DFT results

[MACE-MPA-0 (machine-learned potential)] tetragonal Al₃Cd₄CuBa₂ (P4̄m2): softest optical mode frequency at q = 0 (negative if unstable) = -30.49 cm-1
[rMS-RPBEl] rhombohedral TiB₂ (R3̄m): density of electronic states g(E) within roughly 0.2 eV on either side of the Fermi level = 0.349 states/eV per atom
[PET-OMAD-S (machine-learned potential)] tetragonal Al₂CdTe₄ (P4̄2m), in the ZnAl₂Te₄ lattice: incompressibility = 42 GPa
[r2SCAN-L] BaZn2As2 (P-3m1), +1% biaxial strain in the (0001) plane: onset of the high-absorption region (α ≥ 10/μm) = 1.611 eV, R(589 nm) = 41.52 %, optical constant n at 589 nm = 3.997, absorption index k at 589 nm = 1.540, optical constant n at 193 nm = 1.042, absorption index k at 193 nm = 2.195